First-principles data

We ran PBEsol on CaGa2SiN4 [I-42m] and found that its minimum optical phonon frequency ω_min at the Γ point (imaginary modes negative) is 191.9 cm^-1.
When a sheet of Sn2SSe3 [P-1] (1 layer) is calculated with r2SCAN+D3(BJ), the ionization potential (IP) is 6.43 eV.
When nitrogen-site germanium (6-fold site) in wurtsalt ZrZnN₂ [No. 156] (substitution level 1/18) is calculated with MS-B86bl, the total magnetization of the cell is 0.999 Bohr magnetons and the largest on-site spin moment is 0.281 Bohr magnetons.
We ran SG4 on La substituting for Sr in BaSrAl4 [F-43m] (1 in 4) and found that its mean density of states in a window of roughly ±0.4 eV centred on E_F is 0.500 states/eV per atom.
We ran PBEsol on Nb2Mo [I4/mmm] and found that its V/N is 16.7 Å³ per atom.
When selenium-site arsenic in tetragonal Na₂CsSbSe₄ [No. 121] (substitution level 1/16) is calculated with PBEsol, the total magnetization of the cell is 1 Bohr magnetons and the largest on-site spin moment is 0.448 Bohr magnetons.
We ran HSE06 on rhombohedral KFrCl₂ [No. 166] and found that its calculated largest energy gap near the Fermi level is 5.774 eV and its calculated HOMO-LUMO gap is 5.774 eV.
We ran SevenNet-0 (machine-learned potential) on a neutral palladium antisite on the scandium site in tetragonal ZnPdPtSc [No. 119] (32-atom cell, μ_i = μ_i(pure element)) and found that its E_f is 1.85 eV.